Computed values

Q: What does RPBE//rev-vdW-DF2 give for the reaction 1/2 [ScCl3]2(g) + 9 Al(CH3)2Cl(g) → Al3Sc(s) + 6 Al(CH3)Cl2(g) + 12 CH3(g) (remark: this method missed its lab check, putting depositions too far uphill)?
A: The ZPE-uncorrected reaction energy (electronic energies only) is 21.10 eV, the ΔG at 200 °C with each gas at 1 bar is 15.02 eV, the ΔG at 300 °C with each gas at 1 bar is 13.97 eV and the ΔG at 400 °C with each gas at 1 bar is 12.94 eV.

Task: estimate the LAK + Boltzmann transport with a constant mean free path result for the yttrium iridium silicide YIrSi3 in I4mm (r2SCAN-optimized geometry) (remark: the same calculation in r2SCAN missed its lab check).
Answer: apparent carrier conc. n_Hall at 295 K (from magnitude of avg. RH) 5.53 ×10²² cm⁻³ and Hall mobility μH at 295 K per nanometer of mean free path 0.560 cm² V⁻¹ s⁻¹